diffusion of the Al interstitial or interstitialcy along the Σ5 (210)[001] symmetric tilt grain boundary in diamond-cubic Si (charge state of the defect: +1) was studied in DFT-HSE06 (remark: not checked against measurements; no finite-size charge correction), where its migration energy along [001] equals 0.61 eV and its migration energy along [1-20] equals 1.55 eV.
Interstitial indium (In_{i}) diffusion in beta-Si3N4 (path: the lowest for long-range travel along one line, charge +1) was studied in DFT-PBEsol (remark: not checked against measurements), where its migration barrier equals 0.05 eV, its migration volume ΔVm = ∂Em/∂P equals 0.0 Å3, its ∂Em/∂ε_biax in the (001) plane, tensile strain positive equals -5 meV/% and its dE_m/dε (uniaxial stress ∥ [100], tensile ε > 0) equals -1 meV/%.
Within HSE06 on r2SCAN geometries, silver diffusion via vacancies in TaC (Fm-3m) (Ta-site substitutional–vacancy pair, vacancy also on the Ta site) (remark: not checked against measurements; a hybrid on so coarse a k-mesh is unreliable in a metal; activation energies built on it missed their lab check) is found to have a migration energy for three-dimensional diffusion of 4.77 eV.
Al migration by the interstitial mechanism in TiN (Fm-3m) was studied in HSE06 on r2SCAN geometries (remark: not checked against measurements; a hybrid on so coarse a k-mesh is unreliable in a metal), where its migration energy for three-dimensional diffusion equals 1.75 eV.
Within DFT-r2SCAN, interstitial boron (B_{i}) diffusion in fcc Ir (Fm-3m) (path: the lowest for long-range travel) is found to have a migration barrier of 2.35 eV.
diffusion of the Ni self-interstitial along the Σ9 (221)[1-10] symmetric tilt grain boundary in CsCl-type NiAl was studied in DFT-r2SCAN (remark: not checked against measurements; a path might leave an antisite behind), where its migration energy along [1-10] equals 1.64 eV.
Within DFT-r2SCAN, diffusion of silicon-site tellurium via silicon vacancies in 4H-SiC (path: the lowest for long-range travel within one plane, charge -2) (remark: not checked against measurements) is found to have a migration barrier of 4.33 eV, a migration volume ΔVm = ∂Em/∂P of 5.4 Å3, a ∂Em/∂ε_biax in the (001) plane, tensile strain positive of -209 meV/%, a (∂Em/∂ε)_min over orientations, uniaxial stress along [100], tension positive of -137 meV/% and an upper limit over orientations of the slope of hopping barrier versus tensile strain, uniaxial loading along [100] of -10 meV/%.
Within RPBE, diffusion of nickel-site gold via nickel vacancies in MnP-type NiSi (Pnma) (path: the lowest for long-range travel along one line) (remark: not checked against measurements) is found to have a migration barrier of 2.32 eV.